## Ba2TaSbO6 in R3
HSE06 results
calculated band gap: 3.65 eV

## Cl3Cs4F9Pb4 in #99
PBEsol results
calculated band gap: 3.18 eV